Calculated properties

Within DFT-PBEsol, the (100) surface of Y2HfGa2 (P4/mbm) (10.9 Å film) is found to have an E_surf of 1.7 J m-2.
Within rVV10, a (1 1 0)-oriented surface of MgYPt2 (P4/mmm, tetragonal) (9.8 Å thick film) is found to have a DOS within ~0.2 eV of EF of 0.359 states/eV per atom.
A (111) film of Y2Ni6B (about 9 Å thick (on the ordered crystal's own axes)) was studied in PBEsol+SOC, where its DOS within ~0.2 eV of EF equals 0.539 states/eV per atom.
Within DFT (LDA), a (1 0 0)-oriented surface of V4Ru4Ni5 (I4/m, tetragonal) (13.8 Å thick film) is found to have a WF of 4.1 eV.
A (100) film of TaGeSb (about 7 Å thick (on the ordered crystal's own axes)) was studied in DFT (LDA), where its calculated band-gap energy equals 0.0 eV.
A C dopant on a N site (C_{N}) (site 2 of 4) in Sc7GaN8 (C2/m, monoclinic) (1 out of 24) was studied in optB88-vdW, where its calculated gap between the highest occupied and lowest unoccupied levels equals 0.000 eV.
Within rMS-RPBEl, Co2PdNi (P-6m2, hexagonal) is found to have a calculated band-gap energy of 0.0 eV.
A Li dopant on an Ag site (Li_{Ag}) in Pt6AgIn (P4/mmm, tetragonal) (1 out of 4) was studied in hybrid DFT (HSE06), where its DOS within ~0.4 eV of EF equals 0.644 states/eV per atom.